According to rev-vdW-DF2, Al(Me-amd) adsorbed on Ru(0001) (Me-amd: N,N'-dimethylacetamidinate) has a C–C bond length in the adsorbate of 1.51 Å. At the optB88-vdW//rev-vdW-DF2 level, MoO(NH2)(OH)* → MoO(NH2)* + OH* on the Mo/N-terminated β-Mo2N(001) surface (remark: the same calculation in rev-vdW-DF2 missed its lab check) shows an activation energy (Ea) relative to the adsorbed reactant state of 0.39 eV. At the a collision-limit estimate on CCSD(T)//PBE0-D3(BJ) level, the gas-phase reaction MoCl5(SMe) → MoCl5 + SMe (remark: not checked against measurements) shows a log10(k∞,max/s⁻¹) at 200 °C of 8.3, a log10(k∞,max/s⁻¹) at 300 °C of 10.0 and a log10(k∞,max/s⁻¹) at 400 °C of 11.1. At the PBE0-D3(BJ)/SMD//B3LYP-D4 level, the aqueous cleavage of the Si-O bond of Si(OH)-O at a corner of the cube Si8O12, whose other corners bear H (a cluster model of SiO2) by water (3 additional explicit water molecules, pure water, associative mechanism) (remark: this method missed its lab check) shows a G_rel of the reactant complex (RC) at 25 °C, with the infinitely separated reactants set to zero of 9.3 kJ mol⁻¹, an activation free energy from the separated reactants to the first transition state (Si–O bond formation) at 25 °C of 61.9 kJ mol⁻¹, a relative Gibbs energy of the intermediate adduct (25 °C, separated reactants taken as zero) of 59.6 kJ mol⁻¹, a ΔG(separated reactants → TS2) for Si–O bond cleavage with 4 transfers of H at 25 °C of 97.4 kJ mol⁻¹ and a relative Gibbs energy of the post-reaction complex (25 °C, separated reactants as zero) of 13.3 kJ mol⁻¹. According to r²SCAN+rVV10, single Ru atom on freestanding 1H-MoSe2 monolayer with two adjacent Se column vacancies (four Se atoms missing) (remark: this method missed its lab check) has a binding energy at the global-minimum site with respect to the free atom, positive if bound of 5.77 eV, a transition-state energy for penetration relative to the free atom of -4.72 eV, a ΔE at the most stable site vs. bulk Ru of 0.90 eV, an E_f of the penetration transition state (μ_Ru = bulk Ru) of 1.95 eV, an energy of the most strongly bound site measured from the adatom state on the pristine sheet of -3.30 eV and an ETS for penetration vs. adatom on the pristine sheet of -2.25 eV. At the DD-PBE0 + transition-state theory with r²SCAN prefactors level, O-vacancy defect in an a-In-Ga-O film composition of In:Ga = 2:1 (atomic) (180-atom model no. 2) (remark: a learned potential made the glass; not checked against measurements; the highest saddle's energy is only estimated) shows an activation energy for defect diffusion (charge +2, 100–400 °C) of 1.28 eV and a log10 D0 (cm²/s), q = +2, 100–400 °C of -1.1. At the r²SCAN level, interstitial carbon in elemental silicon (charge 0, C2v symmetry, local vibrational mode: the 2nd highest of 2, mainly a stretch of Si-C) shows a harmonic vibrational frequency of 944 1/cm, a harmonic vibrational frequency (64-site supercell, single k-point) of 940 1/cm, a harmonic wavenumber ν̃ with the defect's carbon-12 atom replaced by carbon-13 of 917 1/cm and a wavenumber ν̃ in the harmonic approximation (Si-30 replacing one Si-28 atom 1.73 Å away from the defect's C) of 936 1/cm. At the r²SCAN level, a Zn atom (bonded to 4 O at 1.98 to 2.08 Å) in non-crystalline In–Ga–Zn oxide with [In]:[Ga]:[Zn] = 2:1:1 (no defects, quench #5) (remark: such values missed their lab check; a learned potential made the glass) shows a ⁶⁷Zn quadrupole coupling constant (C_Q) of 12.7 MHz and a quadrupole asymmetry parameter η of 0.48.